DFT results

- HfPtSe4 (space group P2/m): vdW-DF2 volume 26.2 Å³/atom
- beta-silicon carbide: GGA-PBE (remark: doubtful: it includes the strain energy of another functional's geometry) energy relative to the P-6m2 structure -505.5 meV/atom
- WAl2B2 (space group Imm2): PET-OMat-S (machine-learned potential) (remark: without LO-TO splitting) highest zone-center phonon frequency 808 cm-1
- Co3Fe (space group Pm-3m): EAM (force field) shear modulus (Hill average) 50.41 GPa, Young's modulus (Hill average) 136.9 GPa, elastic constant C11 184.7 GPa, elastic constant C12 149.0 GPa, elastic constant C44 97.75 GPa
- Ti3IrSi4 (space group Pm), +1% biaxial strain in the (001) plane: r2SCAN meta-GGA density of states within about 0.2 eV of the Fermi level 0.476 states/eV per atom, energy relative to the unstrained cell 2.112 meV/atom, mean in-plane stress, positive in tension 2.557 GPa
- MgNiZn (space group Imma), at 12 GPa: DFT-LDA calculated band gap 0.00 eV
- K4AlTaCl12 (space group R-3m), +2.4% biaxial strain in the (10-10) plane, other dimensions held: GGA-PBEsol calculated band gap 1.37 eV
- PbRuPAs (space group P3m1): WC formation energy 0.10 eV/atom